Calculated properties

| Compound | Space group | System | Functional | Remark | Nuclear quadrupole coupling constant CQ of ⁴⁷Ti [MHz] |
|---|---|---|---|---|---|
| rutile O2Ti | - | substitutional vanadium impurity at the Ti site, charge -1, spin 1, about D2h symmetry, nucleus: Ti with 6 O at 1.89 to 2.00 Å, 2.92 Å from the atom with the most spin, mean of 2 alike | r²SCAN on HSE06 geometries | not checked against measurements | 18.4 |
| tetragonal SrTiO3 | I4/mcm | Mo on Ti's site, charge 0, spin 1, about C4h symmetry, nucleus: Ti with 6 O at 1.93 to 2.00 Å, 3.93 Å from the atom with the most spin, mean of 4 alike | PBEsol on HSE06 geometries | not checked against measurements; some of the distortion may be the host's own | 3.01 |